Compound & System & Method & Remark & ¹¹⁵In NMR quadrupolar coupling parameter C_Q [MHz] \\
\hline
InGaZnO$_{4}$ (amorphous) & In atom (bonded to 5 O and 1 H; to 5 O without the defect; 1.79 Å from the defect) at interstitial H (charge -1; as H on metal; nearest metals In at 1.8 Å, In at 1.8 Å, Ga at 2.7 Å, Ga at 3.1 Å and In at 3.2 Å) & HSE06 on r²SCAN geometries & such values missed their lab check, which had only other elements; a learned potential made the glass; usually not the lowest form at this charge & -253 \\
amorphous indium gallium zinc oxide with an atomic ratio of In:Ga:Zn = 2:1:1 & In atom (bonded to 5 O; to 4 O without the defect; 3.80 Å from the defect) at an O vacancy holding two H (charge +2; as one H on metal and a hydroxyl; the missing O was bonded to 3 In; nearest metals In at 1.9 Å, In at 2.1 Å, In at 2.3 Å, In at 3.1 Å and Ga at 3.3 Å) & LAK on r²SCAN geometries & such values missed their lab check, which had only other elements; a learned potential made the glass & 130 \\
In$_{2}$O$_{3}$ (amorphous) & In atom (bonded to 6 O at 2.11 to 2.48 Å), no defects, quench #2 & r²SCAN with semicore states & such values missed their lab check, which had only other elements; a learned potential made the glass & 296 \\
amorphous indium gallium zinc oxide with an atomic ratio of In:Ga:Zn = 4:1:1 & In atom (bonded to 5 O; 2.77 Å from the defect) at an O vacancy (charge +2; the missing O was bonded to 3 In and 1 Zn; nearest metals Zn at 2.1 Å, In at 2.4 Å, In at 2.7 Å, In at 2.8 Å and Ga at 3.2 Å) & LAK on r²SCAN geometries & such values missed their lab check, which had only other elements; a learned potential made the glass; includes a lasting rearrangement of the glass & 243 \\